{"formula": "trigonal cesium lead manganese bromide (Cs₂PbMnBr₆)", "sg": "P-3m1, no. 164", "xc": "PBEsol", "remark": "doubtful", "direction-averaged hole mass mh (harmonic mean) [m_e]": 1.907}
{"formula": "tetragonal sodium silver gallium telluride (NaAgGa₂Te₄)", "sg": "I-4, no. 82", "xc": "SCAN", "direction-averaged hole mass mh (harmonic mean) [m_e]": 0.257}
{"formula": "orthorhombic actinium lutetium sulfide (AcLuS₃)", "sg": "Cmcm, no. 63", "xc": "r2SCAN", "direction-averaged hole mass mh (harmonic mean) [m_e]": 0.533}
{"formula": "monoclinic Cd₂MgSeTe₂", "sg": "C2, no. 5", "xc": "optPBE-vdW", "direction-averaged hole mass mh (harmonic mean) [m_e]": 0.436}
{"formula": "rhombohedral Zn₂Mg₂SeTe₃", "sg": "R3m, no. 160", "xc": "optB86b-vdW", "direction-averaged hole mass mh (harmonic mean) [m_e]": 0.267}
{"formula": "hexagonal rubidium cesium scandium sulfide (RbCsSc₂S₄)", "sg": "P-6m2, no. 187", "xc": "r2SCAN", "direction-averaged hole mass mh (harmonic mean) [m_e]": 0.658}
{"formula": "monoclinic Ca₆Se₃S₂", "sg": "C2/m, no. 12", "xc": "r2SCAN", "remark": "doubtful", "direction-averaged hole mass mh (harmonic mean) [m_e]": 1.947}
{"formula": "monoclinic In₂Ga₂STe₃", "sg": "Pm, no. 6", "xc": "r²SCAN+D3(BJ)", "direction-averaged hole mass mh (harmonic mean) [m_e]": 0.390, "highest Gamma-point phonon wavenumber of the calculated cell [cm-1]": 273.4}
{"formula": "orthorhombic B₄NP₂As", "sg": "Pmm2, no. 25", "xc": "r²SCAN+rVV10+SOC", "direction-averaged hole mass mh (harmonic mean) [m_e]": 0.285}
{"formula": "orthorhombic beryllium zinc sulfide (BeZn₂S₃)", "sg": "Imm2, no. 44", "xc": "TASK", "direction-averaged hole mass mh (harmonic mean) [m_e]": 0.517}
{"formula": "monoclinic Pb₂SSe", "sg": "C2/m, no. 12", "xc": "HSE12s", "remark": "doubtful", "direction-averaged hole mass mh (harmonic mean) [m_e]": 0.130}
{"formula": "ZnHgSi2O6", "sg": "R3", "xc": "mTASK", "direction-averaged hole mass mh (harmonic mean) [m_e]": 1.618}
{"formula": "trigonal Cd₄Zn₂SSe₅", "sg": "P3m1, no. 156", "xc": "PBEsol+D3(BJ)", "direction-averaged hole mass mh (harmonic mean) [m_e]": 0.261}
{"formula": "orthorhombic Ga₃AlSbAs₃", "sg": "Pmm2, no. 25", "xc": "PBEsol", "direction-averaged hole mass mh (harmonic mean) [m_e]": 0.081, "modulus of rigidity (Hill average) [GPa]": 38.11, "VRH-averaged elastic modulus E [GPa]": 95.45, "Poisson's ratio (Voigt–Reuss–Hill average)": 0.252, "estimated Vickers hardness (empirical correlation) [GPa]": 5.754}
{"formula": "monoclinic silver cadmium indium sulfide (AgCdInS₃)", "sg": "Cm, no. 8", "xc": "HISS+SOC", "remark": "doubtful", "direction-averaged hole mass mh (harmonic mean) [m_e]": 0.521}
{"formula": "Ca5MgSe6", "sg": "Cm", "xc": "rMS-RPBEl", "remark": "doubtful", "direction-averaged hole mass mh (harmonic mean) [m_e]": 6.249}
{"formula": "PbSn2ZnSe3S", "sg": "Cm", "xc": "PBEsol", "direction-averaged hole mass mh (harmonic mean) [m_e]": 0.278, "modulus of rigidity (Hill average) [GPa]": 13.24, "VRH-averaged elastic modulus E [GPa]": 34.64, "highest Gamma-point phonon wavenumber of the calculated cell [cm-1]": 229.9, "excess enthalpy over a mechanical mixture of Cm PbSn₂ZnS₄ and Cm PbSn₂ZnSe₄ [meV per atom]": 10.26, "Poisson's ratio (Voigt–Reuss–Hill average)": 0.308}
{"formula": "triclinic Cs₂Na₂ZrS₃Se", "sg": "P1, no. 1", "xc": "r2SCAN", "remark": "doubtful", "direction-averaged hole mass mh (harmonic mean) [m_e]": 4.381}
{"formula": "SrLa2ZrO6", "sg": "R-3", "xc": "LDA", "direction-averaged hole mass mh (harmonic mean) [m_e]": 1.735}
{"formula": "monoclinic BaBi₂S₂O₄", "sg": "C2, no. 5", "xc": "LDA", "direction-averaged hole mass mh (harmonic mean) [m_e]": 1.656, "excess enthalpy over a mechanical mixture of P-31m BaBi₂O₆ and P-31m BaBi₂S₆ [meV per atom]": -20.86}
{"formula": "Li4CuNCl2", "sg": "Immm", "xc": "BEEF-vdW", "direction-averaged hole mass mh (harmonic mean) [m_e]": 1.226}
{"formula": "trigonal potassium lithium palladium chloride (KLiPdCl₆)", "sg": "P312, no. 149", "xc": "r²SCAN+D3(BJ)", "direction-averaged hole mass mh (harmonic mean) [m_e]": 3.999}
{"formula": "monoclinic K₂YBiSeS₃", "sg": "Pm, no. 6", "xc": "HSE06", "remark": "doubtful", "direction-averaged hole mass mh (harmonic mean) [m_e]": 0.618}
{"formula": "rhombohedral rubidium mercury antimonide (Rb₄HgSb₂)", "sg": "R-3m, no. 166", "xc": "AK13", "direction-averaged hole mass mh (harmonic mean) [m_e]": 3.361}
{"formula": "SrCaPI", "sg": "R3m", "xc": "PBEsol", "direction-averaged hole mass mh (harmonic mean) [m_e]": 0.661, "modulus of rigidity (Hill average) [GPa]": 20.91, "VRH-averaged elastic modulus E [GPa]": 52.07, "elastic modulus C11 [GPa]": 68.82, "elastic modulus C12 [GPa]": 19.86}
{"formula": "cubic indium manganese zinc fluoride (In₂MnZnF₆)", "sg": "Fm-3m, no. 225", "xc": "OFR2", "remark": "doubtful", "direction-averaged hole mass mh (harmonic mean) [m_e]": 1.988}
{"formula": "VPb2I6", "sg": "C2/m", "xc": "N12", "direction-averaged hole mass mh (harmonic mean) [m_e]": 1.647, "maximum site-projected spin moment [Bohr magnetons]": 2.600}
{"formula": "monoclinic CsNO₂", "sg": "C2, no. 5", "xc": "r2SCAN", "direction-averaged hole mass mh (harmonic mean) [m_e]": 4.681}
{"formula": "Mg2BiSbO6", "sg": "R-3", "xc": "r²SCAN+D3(BJ)", "remark": "doubtful", "direction-averaged hole mass mh (harmonic mean) [m_e]": 1.178}
{"formula": "TiO3", "sg": "Cmcm", "xc": "r²SCAN+D3(BJ)", "remark": "doubtful", "direction-averaged hole mass mh (harmonic mean) [m_e]": 3.544}
{"formula": "monoclinic AgAlSeS", "sg": "Cc, no. 9", "xc": "r2SCAN", "direction-averaged hole mass mh (harmonic mean) [m_e]": 0.624, "highest Gamma-point phonon wavenumber of the calculated cell [cm-1]": 433.3}
{"formula": "monoclinic Tl₄ICl₃", "sg": "Cm, no. 8", "xc": "rVV10", "direction-averaged hole mass mh (harmonic mean) [m_e]": 0.483, "modulus of rigidity (Hill average) [GPa]": 6.20, "VRH-averaged elastic modulus E [GPa]": 16.87, "highest Gamma-point phonon wavenumber of the calculated cell [cm-1]": 128.4, "excess enthalpy over a mechanical mixture of Cmcm TlI and Cmcm TlCl [meV per atom]": 31.27, "Poisson's ratio (Voigt–Reuss–Hill average)": 0.361}